{"compound": "cubic TaNa3S4", "space_group": "P-43m, No. 215", "method": "GGA-PBEsol", "bulk modulus [GPa]": 9}
{"compound": "cubic Al4TaZr", "space_group": "F-43m, No. 216", "method": "GGA-PBEsol", "bulk modulus [GPa]": 137}